Simulation summary

Calculations on an O atom (neighbours Ga at 1.77 Å (which has 4 O), Zn at 1.96 Å (4 O), Zn at 1.97 Å (4 O); 2.96 Å from the defect) at an O vacancy holding one H (charge +1; as H on metal; the missing O was bonded to 2 Ga and 1 Zn; nearest metals Ga at 1.8 Å, Zn at 2.0 Å, Ga at 2.7 Å, Zn at 3.1 Å and Zn at 3.6 Å) in amorphous InGaZnO4 of low density (5.24 g/cm³) with r2SCAN (remark: not checked against measurements; a learned potential made the glass; without the cell's charged background, about 0.2 eV higher per unit of positive charge; with the core hole its sign may differ) yield an O 1s BE shift (initial state only) vs. mean O BE of the defect-free film of 0.24 eV and an initial-state O 1s core-level binding energy shift relative to the same atom in the defect-free structure of 0.49 eV. With HSE06, we obtain for a B–vacancy defect pair (B_Si–V_N) in β-silicon nitride (charge -1, spin 1/2, on the N site with 3 Si at a mean 1.73 Å, about Cs symmetry, nucleus: Si with 3 N at 1.81 to 1.83 Å, with the most spin, mean of 2 alike) (remark: this charge is never the stable one; the isotropic part lacks core polarization) an isotropic hyperfine constant a(²⁹Si) of -970 MHz and a ²⁹Si anisotropic hyperfine parameter b (with A∥ = a + 2b) of -29.0 MHz. Calculations on wurtzite ZnO with Be on 25% of the cation sites ((0001) film at -1% biaxial strain, one quasi-random Zn36Be12O48 cell) with PBEsol (remark: not checked against measurements) yield a kt² of 3.1 %. Calculations on the reaction O-[C3H9Si]* + Hf(MeCp)2Me(OMe) → O-Hf(MeCp)2(OMe)* + [C3H9Si]Me (Hf(MeCp)2Me(OMe) = methoxo(methyl)bis(methylcyclopentadienyl)hafnium) at a full inhibitor layer of (dimethylamino)trimethylsilane (bound by SiMe3(NMe2) + H* → SiC3H9* + C2H7N; 2.5 per nm²) on amorphous HfO2 surface with an OH density of 6.7 nm⁻² (cell footprint 1.19 nm², gas pressure set to 10 Pa) with transition-state theory on ωB97M-V//r²SCAN+rVV10 (remark: not checked against measurements; a higher saddle may lie on the way; a spectator ligand has slipped on or left its metal; an unconfirmed saddle; one patch of a glass that a learned potential made; with estimated vibrations) yield a log10 of net reaction events per site per second at 150 °C, disregarding competing reactions of -37.7, a log10 of net reaction events per site per second at 250 °C, disregarding competing reactions of -31.2 and a log10 of net reaction events per site per second at 350 °C, disregarding competing reactions of -26.9.